{"compound": "PdCuSn8", "space_group": "C222", "system": "-2.4% uniaxial strain along [100]", "method": "GGA-PBE", "V/N [Å³ per atom]": 24.7}
{"compound": "Hg6S5Se", "space_group": "P3m1, No. 156", "method": "SevenNet-0 (machine-learned potential)", "incompressibility [GPa]": 46}
{"compound": "Ga8N5P3", "space_group": "P3m1, No. 156", "method": "PET-OMAD-S+D3(BJ) (machine-learned potential)", "c44 [GPa]": 53.26, "polycrystalline Poisson's ratio ν (Hill average)": 0.292, "Vickers hardness (empirical model) [GPa]": 9.457, "longitudinal acoustic velocity (polycrystalline average) [km s⁻¹]": 6.303, "transverse wave speed cT in a polycrystalline solid [km s⁻¹]": 3.417, "elastic Debye temperature θD [K]": 471.6}
{"compound": "ordered W0.5Mo0.5S1.75Se0.25", "space_group": "Cm, No. 8", "method": "rev-vdW-DF2", "remark": "doubtful: it includes the strain energy of another functional's geometry", "E_f [eV/atom]": -0.98}
{"compound": "Pb2SbBr", "space_group": "P3m1, No. 156", "system": "lattice parameters set to Pb2SbI values", "method": "HSE06", "calculated smallest valence-to-conduction band gap at the same k-point [eV]": 0.776}
{"compound": "Mg2Hg2TeSe3", "space_group": "R3m", "method": "GGA-PBEsol", "remark": "without LO-TO splitting", "maximum zone-center phonon frequency (no LO-TO splitting) [cm⁻¹]": 302}
{"compound": "In2NAs", "space_group": "R3m", "system": "+1.5% biaxial strain in the (11-20) plane", "method": "GGA-PBE", "length of lattice vector a [Å]": 3.959, "length of lattice vector c [Å]": 20.32, "ρ_calc [g/cm³]": 5.837, "mean nearest-neighbor separation [Å]": 2.330, "shortest N–X distance (X in the first shell) [Å]": 2.198, "maximum first-shell bond length around nitrogen [Å]": 2.375}
{"compound": "ordered EuS0.5Te0.5", "space_group": "P4/mmm, No. 123", "system": "+2% strain along the [001] axis, no transverse cell relaxation", "method": "MACE-MPA-0 (machine-learned potential)", "E_strained − E_unstrained [meV/atom]": 3.596, "uniaxial stress (+ tensile, − compressive) [GPa]": 1.810}